Calculated properties

The point defect Li<sub>Fe</sub> in L12 Fe<sub>3</sub>Ge (1/24 substitution) was studied in MACE-MPA-0 (machine-learned potential), where its substitution energy equals -0.07 eV.